DFT-r2SCAN run on tetragonal Pd2Co3Pt2Ni in I-4m2, tetragonal, biaxially strained by +1.5% in the (100) plane, cell otherwise fixed finished: magnetic moment per atom = 1.10 μB/atom
HSE06+D3 run on orthorhombic N2O in Pnma, orthorhombic, at 6 gigapascals finished: computed lowest direct bandgap = 7.375 eV
MS2 run on tetragonal Ga2AlAs3 in I-4m2, tetragonal, (001) in-plane biaxial strain of +2.4% finished: volume = 23.3 Å^3/atom
DFT-HSE06 run on tetragonal MnFeNi4Ga2 in P4/mmm, tetragonal finished: computed bandgap = 0.00 eV